DFT results

formula	symmetry	case	functional	remark	result
BeGeN2	Pmc2_1	-	TASK	-	calculated excess of the least direct gap over the band gap in TASK 0.00 eV
P63/mmc PtSb(10-10) on P-3m1 MgO2H2(0001)	-	-	r2SCAN+rVV10	-	shortest distance across 2.72 Å; interface dipole 0.706 eV
orthorhombic CaBr2 (010)/cubic CsH (100) junction	-	-	r2SCAN+rVV10	-	work of separation 0.293 J/m²; shortest distance across 2.28 Å; interface dipole 2.39 eV
rhombohedral KLaTe2 (01-12)/orthorhombic ScAlO3 (110) junction	-	-	r2SCAN+rVV10	-	work of separation 1.24 J/m²; shortest distance across 2.39 Å; interface dipole 0.423 eV
Ge/Al0.5Ga0.5As0.6875P0.3125 on GaAs(110)	-	-	HSE06 with spin–orbit coupling	-	hole barrier from the first layer into the second 1.03 eV; calculated first layer's gap 0.711 eV; calculated second layer's gap 1.97 eV
orthorhombic Ru4Si3 (001)/fluorite ThO2 (111) junction	-	-	r2SCAN+rVV10	-	shortest distance across 1.79 Å; interface dipole 1.61 eV
Ba6Y2Ti4O17	P6_3/mmc	-	G0W0@r2SCAN (with r2SCAN's spin-orbit coupling added)	-	calculated least direct gap by G0W0 with spin-orbit coupling 4.86 eV; calculated excess of the least direct gap over the band gap by G0W0 with spin-orbit coupling 0.00 eV
hexagonal Nb3Se4 (11-20)/hexagonal InGaO3 (0001)	-	-	r2SCAN+rVV10 with HSE06 band edges	this method failed a lab check: a barrier's change between two metals on one substrate	electron barrier 0.169 eV; hole barrier 3.13 eV
tetragonal BiOCl (001)/cubic MgSe2 (100) junction	-	-	r2SCAN+rVV10	-	work of separation 0.223 J/m²; shortest distance across 2.83 Å; interface dipole -0.318 eV
P42/mnm MgF2(100) on Fm-3m CaO(100)	-	-	r2SCAN+rVV10	-	work of separation 0.309 J/m²; shortest distance across 2.50 Å; interface dipole 0.558 eV
δ-NbN (100)/tetragonal WSi2 (001) junction	-	-	r2SCAN+rVV10	-	work of separation 3.63 J/m²; shortest distance across 1.78 Å; contact potential -1.38 eV
HoPtAl	Pnma	-	r2SCAN	-	density 11.12 g/cm³; energy above competing phases -74 meV/atom; states at Fermi level 0.42 per eV per atom
junction between Al0.0625Ga0.9375As0.5625Sb0.4375 and In0.5Al0.1875Ga0.3125As on a (001) In0.375Al0.625As substrate	-	-	HSE06 with spin–orbit coupling	-	electron barrier from the first layer into the second -0.301 eV; hole barrier from the first layer into the second 0.434 eV; calculated first layer's gap 0.845 eV; calculated second layer's gap 0.977 eV
cubic ScS (100)/hexagonal Tm (10-10) junction	-	-	r2SCAN+rVV10	-	work of separation 1.70 J/m²; shortest distance across 2.66 Å; contact potential -0.725 eV
Fm-3m LiF(100) on F-43m AlAs(100)	-	-	r2SCAN+rVV10	-	work of separation 0.562 J/m²; shortest distance across 1.86 Å; interface dipole -2.69 eV
cubic ZrN (100)/hexagonal GaN (10-10) junction	-	-	r2SCAN+rVV10	-	shortest distance across 2.12 Å; interface dipole -2.62 eV
I4/mmm In(110) on P3221 SiO2(01-11)	-	-	r2SCAN+rVV10 with HSE06 band edges	this method failed a lab check: a barrier's change between two metals on one substrate	electron barrier 3.16 eV; hole barrier 4.71 eV
cubic RbF (100)/cubic ScF3 (100) junction	-	-	r2SCAN+rVV10	-	work of separation 0.872 J/m²; shortest distance across 1.94 Å; interface dipole -2.13 eV
Ta3MoNi2B4	Pmm2	partner: Cu(111), face: (1 0 1)	r2SCAN	-	work of adhesion to Cu(111) by r2SCAN 3.97 J/m²; wetting ratio with Cu(111) by r2SCAN 1.27
rhombohedral Al2O3 (01-12)/orthorhombic MgSiN2 (010) junction	-	-	r2SCAN+rVV10	-	work of separation 3.54 J/m²; shortest distance across 1.71 Å; interface dipole -0.0846 eV
V5CuB6	Amm2	-	r2SCAN	-	resistivity times mean free path 13.7 10⁻¹⁶ Ω m²; resistivity times mean free path, along the best axis 9.0 10⁻¹⁶ Ω m²; resistivity times mean free path, along the worst axis 34.1 10⁻¹⁶ Ω m²; spin polarisation of the current, negative for the minority spin 0.00 %
Fm-3m NaF(100) on P-1 HfZrO4(001) [baddeleyite (001)], fit 2	-	-	r2SCAN+rVV10 with HSE06 band edges	-	valence offset (film less substrate) -2.26 eV; conduction offset (film less substrate) 1.21 eV
trigonal MgCl2 (0001)/cubic Rb2Se (111) junction	-	-	r2SCAN+rVV10	-	work of separation 0.134 J/m²; shortest distance across 3.33 Å; interface dipole 0.210 eV
Pm-3m TbMg(110) on P42/nmc ZrO2(101), fit 3	-	-	r2SCAN+rVV10	this method failed a lab check: work of separation	work of separation 1.72 J/m²